DFT results

* gas-phase dissociation V(NEtMe)3⁺ (rearranged) → V(NEtMe)2⁺ + NEtMe: ωB97M-V//ωB97X-D3(BJ) (remark: not checked against measurements) dissociation energy at 0 K 2.93 eV